## Y2Bi12PtRuO24 [R-3]
HSE results
calculated band-gap energy (incl. SOC): 1.72 eV

## Bi4Nb10WTcO36 [P-1]
r²SCAN results
remark: the magnetic order is undecided
net magnetic moment μ: 0.1 μB/atom

## GeIr2O6 [P4_2/mnm]
r²SCAN results
formation energy: -1.2 eV/atom

## MgZn2Te3 [Cc]
HSEsol results
calculated electronic band gap: 2.5 eV

## CaLa2ZrO6 [P2_1/c]
r²SCAN results
shear modulus μ: 65 GPa
tensile modulus: 169 GPa

## chalcopyrite CuBTe2
r2SCAN+rVV10 results
shear modulus μ: 47 GPa
tensile modulus: 118 GPa

## CaGe2O5 [C2/c]
r²SCAN results
fully quasi-harmonic mean linear thermal expansivity at room temperature computed with r2SCAN: 8.9 ×10⁻⁶ K⁻¹
fraction of the positive contribution to thermal expansion canceled by modes with negative Grüneisen parameters at room temperature (r2SCAN): 0.00 %

## Cs2La2Ti3O10 [C2/c]
r2SCAN+U+rVV10 results
calculated electronic band gap: 2.8 eV

## La2O2Te [I4/mmm]
r²SCAN results
average surface energy γ_avg of the Wulff particle: 0.72 J m-2
flatness of the crystal's equilibrium form: 1.35
particle elongation (Gibbs–Wulff construction): 1
particle sphericity from the Wulff construction: 0.90
energy of formation of a 5 nm nanocrystal: -3.167 eV/atom

## Hf2GeSiO8 [I-4]
HSE results
calculated smallest valence-to-conduction band separation at the same k-point: 6.65 eV

## Cs3O [P6_3/mcm]
r2SCAN+D3 results
volume: 62 Å3/atom

## Sr2Al2O5 [Ima2]
r2SCAN+U, at the ground state's structure results
estimated energy separation from the Ce³⁺ 5d state to the conduction band minimum: -0.44 eV

## La11Se8S8 [C2]
r²SCAN results
shear modulus μ: 30 GPa
tensile modulus: 77 GPa

## Rh2Ge3Te3 [P1]
HSE results
calculated electronic band gap: 0.3 eV

## SrCu2GeS4 [I-42m]
HSE06+D3 results
formation energy: -0.9 eV/atom

## Zr11C8 [C2/m]
r²SCAN results
bulk modulus B: 137 GPa